We ran PET-OMat-S (machine-learned potential) on GePb2 (space group I-4m2) and found that its volume is 37 Å³ per atom.
When HgGaS2 (space group P-6m2) is calculated with r²SCAN+D3(BJ)-ATM+SOC, the volume is 25 Å³ per atom.